First-principles data

RPBE ΔSCF on r²SCAN+rVV10 geometries predicts that a surface Ir atom (bonded to 9 Ir, and to C and W of the adsorbate; 0.2 Å above the adsorbate-free surface's top heavy atom; one of 2 alike) beside the adsorbed product of the step W(CO)6 → W(CO)5* + CO* on adsorbate-free Ir(111) (0.98 nm⁻² coverage) (remark: its lab check passed, but had no case like this; the product may have lower forms) has a BE(Ir 4f7/2) relative to the Fermi edge with single-line experimental calibration of 60.61 eV and a ΔBE(Ir 4f7/2) vs. the substrate peak of -0.20 eV.